According to transition-state theory on r²SCAN+rVV10, Mo(CO)6 adsorbed on a full inhibitor layer of C6H6 (bound by C6H6 → C6H5* + ½ H2; 2.6 per nm²), less one molecule per cell, on pristine Mo(110) (A = 1.54 nm² per cell) (remark: not checked against measurements; the adsorbed molecule has taken so much charge that it has all but reacted; with estimated vibrations) has a kB T² d ln k_des/dT for molecular desorption at 250 °C of 4.91 eV, a log10(ν_des / s⁻¹) for desorption of the intact molecule at 250 °C of 19.1, a log10(k_des/s⁻¹) for molecular desorption at 150 °C of -39.4, a log10(k_des/s⁻¹) for molecular desorption at 250 °C of -28.2 and a log10(k_des/s⁻¹) for molecular desorption at 350 °C of -20.6.

According to transition-state theory on optB88-vdW//r²SCAN+rVV10, RuO4 adsorbed on amorphous Si3N4 with 4.3 F and 4.3 NH per nm² (1.16 nm² cell) (remark: not checked against measurements; one patch of a glass that a learned potential made; the slab has a lower form) has a kB T² d ln k_des/dT for molecular desorption at 250 °C of 0.51 eV, a log10(k_des/s⁻¹) for molecular desorption at 150 °C of 9.1, a log10(k_des/s⁻¹) for molecular desorption at 250 °C of 10.3, a log10(k_des/s⁻¹) for molecular desorption at 350 °C of 11.1 and a log10(k_des/s⁻¹) for molecular desorption at 450 °C of 11.6.

According to transition-state theory on HSE06-D3(BJ)//r²SCAN+rVV10, acetylacetone (enol) adsorbed on AlN(0001) with 75% of the surface Al atoms bearing NH2 and 25% bearing NH3 (A = 1.00 nm² per cell) (remark: not checked against measurements; the polar slab has an unscreened field) has a kB T² d ln k_des/dT for molecular desorption at 250 °C of 0.47 eV, a log10(k_des/s⁻¹) for molecular desorption at 150 °C of 11.2, a log10(k_des/s⁻¹) for molecular desorption at 250 °C of 12.3 and a log10(k_des/s⁻¹) for molecular desorption at 350 °C of 13.0.

According to transition-state theory on r²SCAN+rVV10, tricarbonyl(cycloheptatriene)molybdenum adsorbed on a full inhibitor layer of bis(dimethylamino)dimethylsilane (bound by SiMe2(NMe2)2 + H* → SiC4H12N* + C2H7N; 1.8 per nm²), less one molecule per cell, on a-Al2O3 slab with 7.2 surface OH per nm² (A = 1.11 nm² per cell) (remark: not checked against measurements; one patch of a glass that a learned potential made; the slab has a lower form; with estimated vibrations) has a kB T² d ln k_des/dT for molecular desorption at 250 °C of 1.10 eV, a log10(ν_des / s⁻¹) for desorption of the intact molecule at 250 °C of 19.2, a log10(k_des/s⁻¹) for molecular desorption at 150 °C of 6.2, a log10(k_des/s⁻¹) for molecular desorption at 250 °C of 8.7 and a log10(k_des/s⁻¹) for molecular desorption at 350 °C of 10.4.